DFT (r2SCAN) gives kappa-CoMo4Zr9 an electrons per atom (filled shells, Zr 4d) of 3.0, a band centre from the Fermi level (filled shells, Zr 4d) of -1.58 eV, an electrons per atom (filled shells, Mo 4d) of 5.3, a band centre from the Fermi level (filled shells, Mo 4d) of -2.03 eV, an electrons per atom (filled shells, Co 3d) of 7.9 and a band centre from the Fermi level (filled shells, Co 3d) of -1.94 eV.